When the (010) surface of Ir5Pt (Cmmm) (11.6 Å film) is calculated with r²SCAN+SOC (remark: doubtful: it includes the strain energy of another functional's geometry), the E_surf is 3.25 J m-2.